crystal  case  functional  result
polar orthorhombic (Pca21) ZrO2 with Er on 6.25% of the cation sites and compensating vacancies on 1.56% of the O sites  stress-free, one quasi-random Zr30Er2O63 cell  r2SCAN+rVV10  unit-cell volume per cation site 34.22 Å3; mean polar displacement of the anions from their fluorite sites 0.270 Å
monoclinic (P21/c) Hf0.5Zr0.5O2  clamped to the polar phase's (111) plane at +2% biaxial strain, in its own lowest orientation, one quasi-random Hf16Zr16O64 cell  r2SCAN+rVV10  unit-cell volume per cation site 33.53 Å3; average in-plane stress (positive = tensile, negative = compressive) -2.1 GPa